Calculated properties

We ran r²SCAN+rVV10 on the reaction [C2H3O2]* + MoOF4 → F* + [C2H3O2]MoOF3 at a full inhibitor layer of acetic acid (bound by AcOH + OH* → C2H3O2* + H2O; 3.4 per nm²) on a-SiO2 slab with 4.1 surface OH per nm² (supercell area of 1.45 nm²) (remark: not checked against measurements; from a constrained structure, not a true saddle; one patch of a glass that a learned potential made; the slab has a lower form) and found that its E_TS relative to the separated reactants is -0.52 eV and its energy barrier with respect to the adsorbed state is 0.61 eV.

We ran r²SCAN+rVV10 on the reaction HfCl4 → HfCl3* + Cl* at a full inhibitor layer of iodoethane (bound by EtI → C2H4* + I* + ½ H2; 2.5 per nm²) on bare Ru(0001) slab (supercell area of 1.57 nm²) (remark: not checked against measurements; an unconfirmed saddle; the inhibitors move aside, over an unknown barrier) and found that its E_TS relative to the separated reactants is 0.35 eV, its energy barrier with respect to the adsorbed state is 0.93 eV and its change in transition-state energy due to the inhibitor (inhibited − uninhibited, most favorable site on each) is 3.17 eV.